Crystal  System  Theory  Remark  NQCC C_Q for ¹⁷O [MHz]  Asymmetry ηQ of the quadrupole coupling tensor
amorphous InZnO_x (In/Zn = 5/1)  O atom (bonded to 3 In; 3.88 Å from the defect) at an O vacancy holding one H (charge -1; as H on metal; the missing O was bonded to 4 In; nearest metals In at 2.0 Å, In at 2.2 Å, In at 2.3 Å, In at 2.4 Å and Zn at 3.3 Å)  r²SCAN  such values missed their lab check; a learned potential made the glass; it may ionize in a larger cell; metals trap two of the electrons, and in HSE06 such forms are almost never as stable as charge +1  5.16  0.34